According to LDA on r2SCAN+rVV10 geometries, yttrium replacing zirconium paired with a vacancy of oxygen at the 180-degree domain wall on (010) in polar orthorhombic (Pca21) ZrO2 (wall: locally Pbca with tetragonal pattern reversed and polar layers in register, charge: +1, defect positions: (0, 0, 0) and (0.25, -0.25, 0.25) in nonpolar parent cell, site: O (CN 3), wall area per complex: 54 Å², wall motion: O crosses cation plane) (remark: not checked against measurements; the defect's form is only metastable; uncorrected for its images' field, which can attract the wall) has a domain-wall step barrier through the defect, easier direction of 0.806 eV, an activation energy for the domain wall to step through the defect (harder direction) of 0.888 eV, an overall migration barrier of the domain wall past the defect in the easier direction of 0.871 eV and an Ea for domain-wall motion past the defect (overall, hard direction) of 0.888 eV. According to LDA, CaTiO3 in the perovskite structure with 1 H_i and 1 Ti-site Y per 8 f.u. (minimum-energy configuration among those sampled, fully optimized, P1 symmetry, a ≤ b ≤ c in pseudocubic notation, monodomain, clamped-cell response at 0 K) (remark: the same calculation in r2SCAN+rVV10 missed its lab check; a very soft mode makes the permittivity uncertain along one axis; the cell is polar, so this may be a frozen ferroelectric's response; r2SCAN+rVV10 overestimates undoped CaTiO3's permittivity) has a mean static dielectric constant ε0 of 105, a static dielectric constant along a of 78.7, a static dielectric constant along b of 186 and a static k value in the c direction of 49.3. According to scalar-relativistic MP2, an isolated neutral Mo–Tc atom pair (pair energy minus the sum of the isolated-atom energies, lowest state found) (remark: not checked against measurements) has a potential energy of interaction with the atoms 0.45 Å apart of 3622.8 eV, a potential energy of interaction with the atoms 0.5 Å apart of 2615.5 eV, a potential energy of interaction with the atoms 0.6 Å apart of 1477.6 eV, a potential energy of interaction with the atoms 0.7 Å apart of 879.5 eV, a potential energy of interaction with the atoms 0.9 Å apart of 302.6 eV and a potential energy of interaction with the atoms 1 Å apart of 176.0 eV. At the HSE06 on r2SCAN geometries level, a Ga atom (bonded to 4 O; 3.93 Å from the defect) at an O vacancy (charge 0; the missing O was bonded to 2 In and 1 Zn; nearest metals Zn at 1.7 Å, In at 1.9 Å, In at 2.4 Å, Zn at 2.9 Å and Zn at 3.1 Å) in amorphous InGaZnO4 quenched at 270 K/ps (remark: such values missed their lab check; a learned potential made the glass) shows a ⁷¹Ga quadrupole coupling constant (C_Q) of 14.3 MHz. According to RPBE, Si at the coincidence interface of Cu(111) with β-Si3N4(0001) (one solute atom per 0.50 nm², matched at 9:1 surface cells, rotated by 0°, Si3N4 strained by -0.3% and -0.3%) (remark: the same calculation in r2SCAN missed its lab check; an idealized interface, with no sites tried inside the Si3N4; the conductor would break within itself first; the fracture surfaces are metastable; includes a transfer of charge that parted faces wouldn't have) has a Rice-Wang ΔW_sep per solute, solute retained on the cleaved Si3N4 surface (< 0 embrittling) of 0.73 eV. According to B2GP-PLYP-D3(BJ)//ωB97X-D3(BJ), the gas-phase dissociative electron attachment e⁻ + i-C3F7I → CF3CFICF2 + F⁻ (parent molecule: heptafluoro-2-iodopropane) (remark: not checked against measurements) has a minimum energy thermochemically required for the reaction at 0 K of 1.69 eV. At the r2SCAN+rVV10 level, AlEt2Cl adsorbed on hydroxylated α-Al2O3(0001), with 15.3 bridging OH per nm² (0.73 intact molecules per nm²) shows a d_min(Al_ads-O_surf) of 1.90 angstrom, a minimum H-bond length, surface O-H···Cl (H···acceptor distance) of 2.15 angstrom, a largest Δr(Al–Cl) upon adsorption of 0.110 angstrom and a largest Δr(Al–C) upon adsorption of 0.039 angstrom. At the RPBE-D3//r2SCAN+rVV10 level, HCl on 4H-polytype SiC(0001) whose top Si atoms each carry one H (1.02 intact molecules per nm²) (remark: not checked against measurements) shows a binding energy to the surface (negative if bound) of -0.14 eV.